Rb₂MnBr₄ in #139, selenium atom occupying a bromine lattice site (next to 1 Mn), 1 of 16 replaced by LDA+U -> M_tot per cell 1 Bohr magnetons, maximum site-projected spin moment 4.532 Bohr magnetons